Computed values

When indium diffusion by exchange with a vacancy in VN (P-6m2) (on V's site, paired with a vacancy of V) is calculated with RPBE on r2SCAN geometries (remark: not checked against measurements; a structure wasn't relaxed in its final electronic state; activation energies built on it missed their lab check), the activation energy for migration within the (001) plane is 2.49 eV, the upper limit on the migration energy for diffusion in all three dimensions is 2.74 eV and the peak energy of the highest impurity–vacancy exchange step, measured from the most strongly bound impurity–vacancy pair is 1.31 eV.